First-principles data

We ran r²SCAN on an O atom (bonded to 3 Ga; 1.74 Å from the defect) at interstitial H (charge -1; as a hydroxyl; nearest metals Ga at 2.4 Å, In at 2.6 Å, In at 2.7 Å, Ga at 2.7 Å and Ga at 2.9 Å) in InGaZnO4 (amorphous, low density, 5.53 g/cm³) (remark: such values missed their lab check; a learned potential made the glass; metals trap two of the electrons, and in HSE06 such forms are almost never as stable as charge +1; the sign means little, as η is near 1) and found that its ¹⁷O quadrupole coupling constant (C_Q) is -4.58 MHz and its EFG asymmetry parameter η is 0.97.

We ran r²SCAN on an O atom (bonded to 3 In and 1 Ga at 1.85 to 2.36 Å) in amorphous multicomponent oxide with In, Ga and Zn cations in a mole ratio of 2:1:1 (pristine, quenched model 3) (remark: such values missed their lab check; a learned potential made the glass) and found that its ¹⁷O quadrupole coupling constant (C_Q) is -2.51 MHz and its EFG asymmetry parameter η is 0.11.

We ran r2SCAN with semicore states on an O atom (bonded to 4 In at 2.07 to 2.54 Å) in amorphous In-Ga-Zn oxide (In:Ga:Zn = 5:1:6) (defect-free, quenched sample 1) (remark: such values missed their lab check; a learned potential made the glass) and found that its ¹⁷O quadrupole coupling constant (C_Q) is 3.64 MHz.